crystal & space group & case & functional & remark & result \\
\hline
Al2TaN3O & Immm, no. 71 & - & MACE-MPA-0 (machine-learned potential) & - & E_form -0.70 eV atom⁻¹ \\
GeC & Imm2, no. 44 & - & r2SCAN+rVV10 & - & volume 15.8 Å³ per atom \\
MnFe5 & Amm2, no. 38 & - & PET-OMat-S (machine-learned potential) & without LO-TO splitting & maximum zone-center phonon frequency (no LO-TO splitting) 291 cm^-1 \\
BaAg2SiS3Se & P2_1, no. 4 & - & r²SCAN & - & calculated electronic band gap 1.26 eV \\
Sb2AlNAs2 & P-3m1, no. 164 & - & r²SCAN & - & volume 19.0 Å³ per atom \\
CsKMgPb & Amm2, no. 38 & - & PET-OMAD-S (machine-learned potential) & - & E_form -0.13 eV atom⁻¹ \\
Cu2NbVO6 & R3, no. 146 & -3% strain applied along the [0001] axis & r2SCAN0 & - & calculated electronic band gap 2.35 eV \\
La6FeBi2 & P-62m & on the lattice of Y6FeBi2 & vdW-DF2 & - & calculated electronic band gap 0.00 eV \\
Sr4ZnCdSi4O2S12 & P-4 & +1% uniaxial strain along [100] & GGA-PBEsol & - & volume 22.4 Å³ per atom \\
ordered Al0.5Ga0.5N & P3m1, no. 156 & -1.2% strain applied along the [11-20] axis & MACE-MPA-0+D3(BJ) (machine-learned potential) & - & E_strain 1.376 meV/atom; σ_uniaxial (tensile > 0) -3.405 GPa \\
Nb2Co & P-3m1, no. 164 & (0001) in-plane biaxial strain of -1% & PBEsol+DMFT & - & largest lasting magnetic moment of any d shell in the paramagnetic regime 0.654 μ_B; largest instantaneous d-shell moment m_inst 1.747 μ_B; mass enhancement m*/m 1.803 \\
SrGe2I6 & C2/m, no. 12 & (001) in-plane biaxial strain of +2% & evGW0@r2SCAN & - & calculated electronic band gap 3.41 eV \\
MgY2SiO6 & R-3, no. 148 & - & GGA-PBEsol & doubtful & directionally averaged hole effective mass (harmonic mean) 1.957 m_0 \\
CsCr5Se8 & C2/m & - & r²SCAN & - & volume 22.4 Å³ per atom \\
Pd2Pb & P6_3/mmc, no. 194 & (0001) in-plane biaxial strain of -1% & SevenNet-l3i5 (machine-learned potential) & - & volume 18.4 Å³ per atom \\
Y4SnTe4 & C2/m, no. 12 & (100) in-plane biaxial strain of +1.5% & AM05 & - & density of states within about 0.2 eV of the Fermi energy 0.110 states/eV per atom \\